Sr3ScRhO6 (R-3c, no. 167), substitutional La impurity at the Sr site, sublattice concentration 1/12 / r²SCAN+D3(BJ)-ATM (remark: doubtful: it includes the strain energy of another functional's geometry) / substitutional energy: 0.07 eV